Computed values

Within r²SCAN on HSE06 geometries, Ni substituting for B in c-BN (charge 0, spin 3/2, about Td symmetry, nucleus: N with 3 B at 1.53 Å and 1 Ni at 1.79 Å, 1.79 Å from the atom with the most spin, mean of 4 alike) (remark: in a test radical the isotropic part was over 25% off the all-electron value) is found to have an isotropic part of the nitrogen-14 hyperfine tensor of 6.95 MHz and a ¹⁴N anisotropic hyperfine constant b (A∥ = a + 2b) of 4.09 MHz.
C substituting for N next to Ca substituting for Al in wurtzite AlN (charge +1, spin 1/2, about Cs symmetry, nucleus: N with 3 Al at 1.90 to 1.94 Å and 1 Ca at 2.23 Å, with the most spin) was studied in DD-PBE0 on HSE06 geometries (remark: this charge is never the stable one), where its isotropic part of the nitrogen-14 hyperfine tensor equals 21.8 MHz, its ¹⁴N anisotropic hyperfine constant b (A∥ = a + 2b) equals 35.0 MHz, its quadrupolar coupling constant CQ for nitrogen-14 equals 5.10 MHz and its spin-up minus spin-down electron count in the atom's Voronoi cell equals 0.738 electrons.
Al substituting for Si next to P substituting for Si in Si2N2O (Cmc2_1) (charge -1, spin 1/2, about C1 symmetry, nucleus: N with 1 P at 1.71 Å and 2 Si at 1.73 to 1.74 Å, 1.71 Å from the atom with the most spin) was studied in PBEsol on HSE06 geometries (remark: this charge is never the stable one), where its isotropic part of the nitrogen-14 hyperfine tensor equals 17.0 MHz, its ¹⁴N anisotropic hyperfine constant b (A∥ = a + 2b) equals 1.40 MHz, its quadrupolar coupling constant CQ for nitrogen-14 equals -2.89 MHz and its spin-up minus spin-down electron count in the atom's Voronoi cell equals 0.034 electrons.
Mg substituting for Si next to Si on the N site in beta-Si3N4 (charge 0, spin 1/2, on the N site with 3 Si at a mean 1.73 Å, about Cs symmetry, nucleus: N with 3 Si at 1.75 to 1.87 Å and 1 Mg at 2.18 Å, 3.17 Å from the atom with the most spin) was studied in PBEsol on HSE06 geometries, where its isotropic part of the nitrogen-14 hyperfine tensor equals 5.77 MHz, its ¹⁴N anisotropic hyperfine constant b (A∥ = a + 2b) equals 0.51 MHz, its quadrupolar coupling constant CQ for nitrogen-14 equals -1.26 MHz and its spin-up minus spin-down electron count in the atom's Voronoi cell equals 0.014 electrons.